monoclinic ZrO2 [P21/c], La on Zr's site next to Nb on Zr's site, charge +1, spin 1/2, about C1 symmetry, nucleus: Zr with 7 O at 2.03 to 2.32 Å, 2.23 Å from the atom with the most spin | r²SCAN on HSE06 geometries (remark: a lower, rearranged state exists; the isotropic part is numerically unsure by about 3 MHz; the isotropic part lacks core polarization; in a test radical the isotropic part was over 25% off the all-electron value) | isotropic ⁹¹Zr HFCC -3.41 MHz
the reaction SiH2I2* → SiH2I* + I* on Si-terminated tetragonal WSi2(112) precovered with 5.6 I per nm², 1.24 nm² cell | r²SCAN+rVV10//rev-vdW-DF2 (remark: the same calculation in rev-vdW-DF2 missed its lab check on clean surfaces' barriers; the layer has a lower arrangement that the search missed; the surface itself rearranges; the layer rearranges into a higher form than its reference, and a lower one may exist; may include a further rebuilding of the surface) | E_TS relative to the gas-phase reactant 1.18 eV | transition-state destabilisation relative to the clean surface, both energies referenced to the gas (positive = less stable) 1.61 eV